Relaxed structures from a DFT study of V on Ir's site at the 1/2⟨110⟩ 60° dislocation in Ir (Fm-3m)

They can include metastable forms and reference structures, such as a clean host or a free molecule. Learned potentials proposed many of the starting structures, and made any amorphous part.

The defect in the dipole's cell (Ir629V), relaxed in PBEsol with the first 426 atoms held:
630
Lattice="41.2196 0 -0.6772 1.2199 26.5685 0.7014 0 0 8.1259" pbc="T T T"
Ir 34.02 0.874 -0.262
Ir 29.19 1.041 -0.292
Ir 24.336 1.26 -0.314
Ir 38.848 0.854 -0.192
Ir 35.643 3.057 -0.193
Ir 30.854 3.17 -0.224
Ir 26.027 3.374 -0.24
Ir 32.51 5.323 -0.163
Ir 27.737 5.492 -0.171
Ir 22.82 5.698 -0.175
Ir 40.429 3.069 -0.131
Ir 37.247 5.254 -0.142
Ir 34.148 7.5 -0.118
Ir 29.502 7.641 -0.119
Ir 24.94 7.872 -0.109
Ir 20.484 8.04 -0.073
Ir 31.114 9.81 -0.072
Ir 26.536 10.019 -0.053
Ir 16.011 7.983 0.024
Ir 21.998 10.23 -0.01
Ir 28.119 12.183 -0.007
Ir 23.564 12.403 0.025
Ir 17.475 10.246 0.074
Ir 19.005 12.484 0.07
Ir 25.146 14.57 0.064
Ir 15.953 14.682 0.139
Ir 20.551 14.695 0.09
Ir 26.728 16.74 0.107
Ir 22.118 16.889 0.12
Ir 12.946 10.178 0.213
Ir 14.444 12.432 0.158
Ir 11.351 14.57 0.23
Ir 28.342 18.902 0.157
Ir 23.715 19.074 0.159
Ir 30.177 21.048 0.21
Ir 25.382 21.24 0.206
Ir 11.497 7.925 0.259
Ir 9.859 12.287 0.304
Ir 27.056 23.379 0.269
Ir 28.732 25.497 0.338
Ir 23.893 25.694 0.313
Ir 8.376 9.992 0.387
Ir 33.594 25.281 0.363
Ir 6.922 7.704 0.468
Ir 2.463 0.949 0.604
Ir 3.997 3.19 0.607
Ir 0.762 5.301 0.563
Ir 5.506 5.436 0.586
Ir 7.292 1.122 0.678
Ir 8.803 3.365 0.669
Ir 10.305 5.602 0.677
Ir 12.145 1.304 0.775
Ir 17.028 1.386 0.948
Ir 13.699 3.519 0.879
Ir 21.9 1.357 1.022
Ir 18.641 3.585 1.041
Ir 36.431 0.846 1.119
Ir 31.609 0.943 1.074
Ir 26.766 1.15 1.052
Ir 33.252 3.097 1.143
Ir 28.447 3.265 1.122
Ir 23.597 3.489 1.104
Ir 15.245 5.711 1.092
Ir 38.034 3.048 1.187
Ir 34.88 5.274 1.2
Ir 39.614 5.263 1.228
Ir 30.131 5.398 1.186
Ir 25.317 5.599 1.183
Ir 20.22 5.746 1.175
Ir 31.819 7.558 1.235
Ir 27.206 7.746 1.238
Ir 18.258 8.008 1.315
Ir 22.705 7.995 1.259
Ir 28.818 9.905 1.289
Ir 24.265 10.141 1.319
Ir 30.401 12.073 1.334
Ir 19.733 10.259 1.379
Ir 25.842 12.299 1.363
Ir 21.284 12.469 1.398
Ir 27.432 14.466 1.405
Ir 22.851 14.649 1.43
Ir 6.988 25.452 1.382
Ir 13.752 7.978 1.495
Ir 15.216 10.219 1.49
Ir 16.726 12.467 1.462
Ir 13.652 14.636 1.533
Ir 18.251 14.704 1.465
Ir 29.015 16.632 1.451
Ir 24.428 16.827 1.468
Ir 15.171 16.891 1.512
Ir 19.802 16.921 1.481
Ir 12.038 19.034 1.535
Ir 26.037 19 1.513
Ir 16.707 19.131 1.51
Ir 21.382 19.122 1.511
Ir 13.537 21.285 1.504
Ir 18.272 21.353 1.531
Ir 10.291 23.387 1.456
Ir 15.081 23.522 1.514
Ir 11.82 25.629 1.454
Ir 12.154 12.372 1.579
Ir 10.546 16.768 1.584
Ir 27.77 21.151 1.564
Ir 23.007 21.306 1.554
Ir 29.471 23.274 1.63
Ir 24.653 23.467 1.613
Ir 19.867 23.557 1.579
Ir 16.652 25.742 1.564
Ir 21.483 25.749 1.647
Ir 9.222 7.81 1.74
Ir 10.664 10.097 1.656
Ir 31.159 25.386 1.703
Ir 26.309 25.604 1.682
Ir 0.049 0.886 1.904
Ir 1.602 3.119 1.934
Ir 3.131 5.362 1.928
Ir 4.875 1.031 1.997
Ir 6.399 3.274 1.99
Ir 7.892 5.521 1.958
Ir 9.719 1.218 2.072
Ir 11.224 3.461 2.081
Ir 14.583 1.353 2.225
Ir 19.468 1.397 2.347
Ir 16.165 3.555 2.34
Ir 12.782 5.647 2.277
Ir 34.02 0.874 2.447
Ir 29.19 1.041 2.416
Ir 24.336 1.26 2.395
Ir 21.138 3.581 2.435
Ir 38.848 0.854 2.517
Ir 35.643 3.057 2.515
Ir 30.854 3.17 2.485
Ir 26.027 3.374 2.469
Ir 32.51 5.323 2.546
Ir 27.737 5.492 2.538
Ir 17.706 5.741 2.507
Ir 22.82 5.698 2.534
Ir 40.429 3.069 2.577
Ir 37.247 5.254 2.567
Ir 34.148 7.5 2.59
Ir 29.502 7.641 2.589
Ir 24.94 7.872 2.6
Ir 20.484 8.04 2.636
Ir 31.114 9.81 2.636
Ir 16.011 7.983 2.732
Ir 26.536 10.019 2.656
Ir 21.998 10.23 2.698
Ir 28.119 12.183 2.702
Ir 23.564 12.403 2.733
Ir 17.475 10.246 2.783
Ir 19.005 12.484 2.778
Ir 25.146 14.57 2.772
Ir 15.953 14.682 2.848
Ir 20.551 14.695 2.799
Ir 26.728 16.74 2.816
Ir 17.486 16.921 2.847
Ir 22.118 16.889 2.828
Ir 11.166 21.22 2.848
Ir 7.888 23.301 2.78
Ir 12.688 23.464 2.837
Ir 9.407 25.544 2.772
Ir 12.946 10.178 2.922
Ir 14.444 12.432 2.867
Ir 11.351 14.57 2.938
Ir 12.857 16.839 2.896
Ir 28.342 18.902 2.866
Ir 9.711 18.96 2.923
Ir 14.371 19.093 2.871
Ir 19.045 19.142 2.863
Ir 23.715 19.074 2.867
Ir 30.177 21.048 2.919
Ir 25.382 21.24 2.915
Ir 15.905 21.333 2.87
Ir 20.639 21.343 2.898
Ir 17.475 23.554 2.904
Ir 14.233 25.7 2.857
Ir 11.497 7.925 2.968
Ir 9.859 12.287 3.013
Ir 27.056 23.379 2.977
Ir 22.258 23.529 2.953
Ir 28.732 25.497 3.046
Ir 23.893 25.694 3.022
Ir 19.07 25.762 2.969
Ir 8.376 9.992 3.096
Ir 33.594 25.281 3.072
Ir 6.922 7.704 3.177
Ir 2.463 0.949 3.312
Ir 3.997 3.19 3.316
Ir 0.762 5.301 3.272
Ir 5.506 5.436 3.295
Ir 7.292 1.122 3.386
Ir 8.803 3.365 3.377
Ir 10.305 5.602 3.386
Ir 12.145 1.304 3.484
Ir 13.699 3.519 3.587
Ir 17.028 1.386 3.657
Ir 21.9 1.357 3.731
Ir 18.641 3.585 3.749
Ir 36.431 0.846 3.828
Ir 31.609 0.943 3.783
Ir 26.766 1.15 3.761
Ir 28.447 3.265 3.831
Ir 23.597 3.489 3.813
Ir 15.245 5.711 3.801
Ir 38.034 3.048 3.895
Ir 33.252 3.097 3.852
Ir 34.88 5.274 3.908
Ir 39.614 5.263 3.937
Ir 30.131 5.398 3.894
Ir 25.317 5.599 3.892
Ir 20.22 5.746 3.883
Ir 31.819 7.558 3.943
Ir 27.206 7.746 3.947
Ir 18.258 8.008 4.023
Ir 22.705 7.995 3.968
Ir 28.818 9.905 3.998
Ir 24.265 10.141 4.028
Ir 30.401 12.073 4.043
Ir 19.733 10.259 4.088
Ir 25.842 12.299 4.071
Ir 21.284 12.469 4.106
Ir 27.432 14.466 4.114
Ir 22.851 14.649 4.139
Ir 6.988 25.452 4.091
Ir 13.752 7.978 4.203
Ir 15.216 10.219 4.199
Ir 16.726 12.467 4.17
Ir 13.652 14.636 4.241
Ir 18.251 14.704 4.174
Ir 29.015 16.632 4.16
Ir 24.428 16.827 4.177
Ir 15.171 16.891 4.221
Ir 19.802 16.921 4.19
Ir 12.038 19.034 4.244
Ir 26.037 19 4.222
Ir 16.707 19.132 4.218
Ir 21.382 19.122 4.219
Ir 13.537 21.285 4.213
Ir 18.272 21.353 4.239
Ir 10.291 23.387 4.164
Ir 15.081 23.522 4.222
Ir 11.82 25.629 4.163
Ir 12.154 12.372 4.288
Ir 10.546 16.768 4.292
Ir 27.77 21.151 4.273
Ir 23.007 21.306 4.263
Ir 29.471 23.274 4.339
Ir 24.653 23.467 4.322
Ir 19.867 23.557 4.287
Ir 16.652 25.742 4.273
Ir 9.222 7.81 4.449
Ir 10.664 10.097 4.365
Ir 31.159 25.386 4.411
Ir 26.309 25.604 4.39
Ir 21.483 25.749 4.355
Ir 0.049 0.886 4.613
Ir 1.602 3.119 4.642
Ir 3.131 5.362 4.637
Ir 4.875 1.031 4.705
Ir 6.399 3.274 4.699
Ir 7.892 5.521 4.667
Ir 9.719 1.218 4.78
Ir 11.224 3.461 4.79
Ir 14.583 1.353 4.933
Ir 16.165 3.555 5.048
Ir 12.782 5.647 4.985
Ir 29.19 1.041 5.125
Ir 24.336 1.26 5.103
Ir 19.468 1.397 5.056
Ir 21.138 3.581 5.144
Ir 34.02 0.874 5.156
Ir 38.848 0.854 5.226
Ir 35.643 3.057 5.224
Ir 30.854 3.17 5.194
Ir 26.027 3.374 5.178
Ir 27.737 5.492 5.246
Ir 17.706 5.741 5.216
Ir 22.82 5.698 5.243
Ir 40.429 3.069 5.286
Ir 32.51 5.323 5.254
Ir 37.247 5.254 5.275
Ir 34.148 7.5 5.299
Ir 29.502 7.641 5.298
Ir 24.94 7.872 5.308
Ir 20.484 8.04 5.344
Ir 31.114 9.81 5.345
Ir 16.011 7.983 5.441
Ir 26.536 10.019 5.365
Ir 21.998 10.23 5.407
Ir 28.119 12.183 5.411
Ir 23.564 12.403 5.442
Ir 17.475 10.246 5.492
Ir 19.005 12.484 5.487
Ir 25.146 14.57 5.481
Ir 20.551 14.695 5.508
Ir 26.728 16.74 5.525
Ir 22.118 16.889 5.537
Ir 7.888 23.301 5.489
Ir 12.688 23.464 5.546
Ir 9.407 25.544 5.481
Ir 12.946 10.178 5.63
Ir 14.444 12.432 5.576
Ir 11.351 14.57 5.647
Ir 15.953 14.682 5.556
Ir 12.857 16.839 5.605
Ir 17.486 16.921 5.556
Ir 28.342 18.902 5.574
Ir 9.711 18.96 5.631
Ir 14.371 19.093 5.58
Ir 19.045 19.142 5.572
Ir 23.715 19.074 5.576
Ir 30.177 21.048 5.628
Ir 11.166 21.22 5.557
Ir 25.382 21.24 5.623
Ir 15.905 21.333 5.579
Ir 20.639 21.343 5.607
Ir 17.475 23.554 5.613
Ir 14.233 25.7 5.565
Ir 11.497 7.925 5.676
Ir 9.859 12.287 5.722
Ir 27.056 23.379 5.686
Ir 22.258 23.529 5.662
Ir 23.893 25.694 5.73
Ir 19.07 25.762 5.678
Ir 8.376 9.992 5.804
Ir 33.594 25.281 5.78
Ir 28.732 25.497 5.755
Ir 6.922 7.704 5.885
Ir 2.463 0.949 6.021
Ir 3.997 3.19 6.024
Ir 0.762 5.301 5.981
Ir 5.506 5.436 6.003
Ir 7.292 1.122 6.095
Ir 8.803 3.365 6.086
Ir 10.305 5.602 6.094
Ir 12.145 1.304 6.192
Ir 13.699 3.519 6.296
Ir 17.028 1.386 6.366
Ir 21.9 1.357 6.439
Ir 36.431 0.846 6.537
Ir 31.609 0.943 6.492
Ir 26.766 1.15 6.47
Ir 28.447 3.265 6.539
Ir 23.597 3.489 6.521
Ir 18.641 3.585 6.458
Ir 15.245 5.711 6.509
Ir 38.034 3.048 6.604
Ir 33.252 3.097 6.561
Ir 34.88 5.274 6.617
Ir 39.614 5.263 6.645
Ir 30.131 5.398 6.603
Ir 25.317 5.599 6.6
Ir 20.22 5.746 6.592
Ir 31.819 7.558 6.652
Ir 27.206 7.746 6.655
Ir 18.258 8.008 6.732
Ir 22.705 7.995 6.677
Ir 28.818 9.905 6.707
Ir 24.265 10.141 6.737
Ir 19.733 10.259 6.796
Ir 30.401 12.073 6.752
Ir 25.842 12.299 6.78
Ir 21.284 12.469 6.815
Ir 27.432 14.466 6.823
Ir 22.851 14.649 6.848
Ir 6.988 25.452 6.799
Ir 13.752 7.978 6.912
Ir 15.216 10.219 6.908
Ir 16.726 12.467 6.879
Ir 18.251 14.704 6.882
Ir 29.015 16.632 6.869
Ir 24.428 16.827 6.886
Ir 15.171 16.891 6.929
Ir 19.802 16.921 6.899
Ir 26.037 19 6.931
Ir 16.707 19.132 6.927
Ir 21.382 19.122 6.928
Ir 13.537 21.285 6.922
Ir 18.272 21.353 6.948
Ir 10.291 23.387 6.873
Ir 15.081 23.522 6.931
Ir 11.82 25.629 6.871
Ir 12.154 12.372 6.997
Ir 13.652 14.636 6.95
Ir 10.546 16.768 7.001
Ir 12.038 19.034 6.952
Ir 27.77 21.151 6.981
Ir 23.007 21.306 6.971
Ir 29.471 23.274 7.048
Ir 24.653 23.467 7.03
Ir 19.867 23.557 6.996
Ir 16.652 25.742 6.982
Ir 10.664 10.097 7.074
Ir 31.159 25.386 7.12
Ir 26.309 25.604 7.099
Ir 21.483 25.749 7.064
Ir 9.222 7.81 7.158
Ir 0.049 0.886 7.322
Ir 3.131 5.362 7.346
Ir 4.875 1.031 7.414
Ir 1.602 3.119 7.351
Ir 6.399 3.274 7.407
Ir 7.892 5.521 7.376
Ir 9.719 1.218 7.489
Ir 11.224 3.461 7.498
Ir 14.583 1.353 7.642
Ir 12.782 5.647 7.694
Ir 19.468 1.397 7.765
Ir 16.165 3.555 7.757
Ir 21.138 3.581 7.852
Ir 17.706 5.741 7.925
Ir 7.888 23.301 8.198
Ir 9.407 25.544 8.19
Ir 12.857 16.839 8.313
Ir 17.486 16.921 8.265
Ir 9.711 18.96 8.34
Ir 14.371 19.093 8.289
Ir 19.045 19.142 8.28
Ir 11.166 21.22 8.266
Ir 15.905 21.333 8.287
Ir 20.639 21.343 8.316
Ir 12.688 23.464 8.254
Ir 17.475 23.554 8.321
Ir 14.233 25.7 8.274
Ir 22.258 23.529 8.371
Ir 19.07 25.762 8.387
Ir 38.822 7.468 -0.116
Ir 35.736 9.696 -0.085
Ir 40.366 9.708 -0.11
Ir 37.288 11.894 -0.064
Ir 38.838 14.156 -0.053
V 40.336 16.418 -0.067
Ir 32.693 11.983 -0.032
Ir 34.269 14.158 0.004
Ir 29.711 14.352 0.037
Ir 35.825 16.351 0.029
Ir 41.8 18.607 -0.045
Ir 31.29 16.51 0.081
Ir 37.312 18.585 0.094
Ir 32.865 18.652 0.14
Ir 35.217 20.874 0.217
Ir 40.236 20.863 0.273
Ir 36.829 23.019 0.337
Ir 31.898 23.16 0.285
Ir 5.27 12.092 0.448
Ir 6.759 14.384 0.361
Ir 3.661 16.477 0.444
Ir 38.464 25.212 0.426
Ir 2.273 7.549 0.544
Ir 3.773 9.812 0.503
Ir 2.168 14.214 0.518
Ir 41.775 23.067 0.46
Ir 0.669 11.959 0.552
Ir 36.484 7.469 1.238
Ir 41.158 7.497 1.234
Ir 41.1 14.185 1.239
Ir 33.421 9.737 1.276
Ir 38.052 9.682 1.261
Ir 34.992 11.925 1.31
Ir 39.593 11.921 1.263
Ir 36.548 14.125 1.334
Ir 38.104 16.348 1.316
Ir 3.974 20.984 1.343
Ir 2.129 25.275 1.271
Ir 31.987 14.239 1.375
Ir 33.558 16.403 1.413
Ir 39.556 18.573 1.375
Ir 5.481 23.209 1.39
Ir 35.09 18.571 1.475
Ir 30.62 18.784 1.506
Ir 8.789 21.142 1.481
Ir 9.053 14.484 1.646
Ir 7.399 18.869 1.626
Ir 32.637 20.941 1.567
Ir 37.763 20.857 1.582
Ir 7.565 12.187 1.735
Ir 5.95 16.578 1.709
Ir 39.316 23.034 1.737
Ir 34.341 23.053 1.656
Ir 36.027 25.218 1.744
Ir 6.079 9.894 1.807
Ir 4.461 14.29 1.796
Ir 40.906 25.24 1.842
Ir 4.602 7.619 1.871
Ir 1.461 9.747 1.894
Ir 2.968 12.015 1.861
Ir 1.359 16.408 1.867
Ir 2.842 18.647 1.851
Ir 1.476 20.928 2.41
Ir 38.822 7.467 2.593
Ir 35.735 9.694 2.624
Ir 40.365 9.702 2.598
Ir 37.295 11.905 2.643
Ir 40.347 16.37 2.594
Ir 32.692 11.983 2.677
Ir 38.83 14.139 2.654
Ir 34.267 14.155 2.711
Ir 29.711 14.351 2.745
Ir 35.816 16.355 2.745
Ir 41.799 18.625 2.652
Ir 3.044 23.111 2.663
Ir 4.558 25.355 2.693
Ir 31.292 16.51 2.792
Ir 37.314 18.579 2.799
Ir 32.865 18.652 2.849
Ir 6.396 21.056 2.808
Ir 35.213 20.875 2.925
Ir 8.241 16.68 2.995
Ir 40.244 20.883 2.984
Ir 36.832 23.011 3.044
Ir 31.897 23.16 2.994
Ir 6.759 14.384 3.069
Ir 5.107 18.756 3.078
Ir 38.462 25.211 3.135
Ir 3.773 9.812 3.212
Ir 5.269 12.091 3.156
Ir 2.163 14.216 3.231
Ir 3.666 16.477 3.156
Ir 41.781 23.076 3.17
Ir 2.272 7.552 3.255
Ir 0.672 11.945 3.265
Ir 36.484 7.469 3.947
Ir 41.158 7.496 3.943
Ir 33.421 9.738 3.985
Ir 38.051 9.683 3.968
Ir 34.993 11.926 4.018
Ir 39.593 11.921 3.975
Ir 36.55 14.129 4.045
Ir 41.102 14.169 3.971
Ir 38.092 16.356 4.04
Ir 2.131 25.277 3.979
Ir 31.987 14.239 4.084
Ir 33.563 16.403 4.124
Ir 39.55 18.614 4.1
Ir 3.973 20.983 4.053
Ir 5.481 23.209 4.098
Ir 35.089 18.577 4.184
Ir 30.62 18.786 4.215
Ir 8.789 21.142 4.19
Ir 7.398 18.87 4.335
Ir 32.634 20.94 4.276
Ir 37.775 20.854 4.292
Ir 7.565 12.186 4.444
Ir 9.054 14.483 4.354
Ir 5.943 16.577 4.418
Ir 39.319 23.036 4.448
Ir 34.34 23.052 4.365
Ir 6.079 9.894 4.516
Ir 4.463 14.285 4.503
Ir 36.027 25.217 4.452
Ir 4.604 7.619 4.58
Ir 1.459 9.753 4.603
Ir 2.973 12.014 4.569
Ir 1.374 16.411 4.604
Ir 2.837 18.647 4.561
Ir 40.905 25.24 4.551
Ir 1.474 20.932 5.121
Ir 38.821 7.468 5.302
Ir 35.736 9.695 5.332
Ir 40.365 9.702 5.308
Ir 37.295 11.906 5.356
Ir 32.692 11.982 5.385
Ir 38.828 14.141 5.368
Ir 34.267 14.155 5.421
Ir 35.82 16.352 5.444
Ir 40.335 16.386 5.392
Ir 41.805 18.628 5.368
Ir 3.045 23.113 5.372
Ir 4.558 25.355 5.402
Ir 29.711 14.352 5.454
Ir 31.292 16.51 5.497
Ir 37.314 18.572 5.504
Ir 6.396 21.056 5.517
Ir 32.865 18.652 5.558
Ir 35.217 20.875 5.635
Ir 8.24 16.68 5.701
Ir 40.242 20.877 5.692
Ir 31.897 23.16 5.702
Ir 6.759 14.384 5.778
Ir 5.105 18.757 5.788
Ir 36.833 23.013 5.754
Ir 38.463 25.211 5.844
Ir 3.773 9.813 5.921
Ir 5.27 12.091 5.866
Ir 2.166 14.218 5.936
Ir 3.671 16.477 5.855
Ir 41.78 23.078 5.877
Ir 2.273 7.551 5.96
Ir 0.674 11.941 5.964
Ir 36.484 7.469 6.655
Ir 41.158 7.497 6.653
Ir 33.421 9.737 6.693
Ir 38.052 9.683 6.676
Ir 34.991 11.924 6.725
Ir 39.593 11.923 6.685
Ir 41.097 14.184 6.687
Ir 2.13 25.276 6.688
Ir 36.549 14.125 6.756
Ir 31.987 14.239 6.793
Ir 33.558 16.403 6.833
Ir 38.107 16.353 6.781
Ir 39.549 18.579 6.814
Ir 3.973 20.985 6.762
Ir 5.481 23.21 6.807
Ir 35.091 18.571 6.891
Ir 30.62 18.785 6.923
Ir 8.789 21.142 6.899
Ir 7.398 18.869 7.043
Ir 32.637 20.941 6.983
Ir 37.769 20.854 6.998
Ir 9.053 14.485 7.063
Ir 5.95 16.578 7.129
Ir 34.342 23.053 7.074
Ir 6.079 9.894 7.224
Ir 7.565 12.187 7.153
Ir 4.462 14.289 7.212
Ir 39.318 23.033 7.158
Ir 36.027 25.218 7.159
Ir 4.602 7.619 7.288
Ir 1.461 9.747 7.314
Ir 2.969 12.015 7.279
Ir 1.359 16.415 7.329
Ir 2.842 18.65 7.27
Ir 40.906 25.24 7.26
Ir 1.473 20.936 7.824
Ir 3.041 23.11 8.08
Ir 4.557 25.354 8.111
Ir 6.395 21.055 8.225
Ir 8.243 16.681 8.411
Ir 5.105 18.753 8.498
